Simulation summary

VRhGa (space group I4mm)
functional: DFT (PBEsol)
remark: without LO-TO splitting
ω_max(Γ): 298 cm-1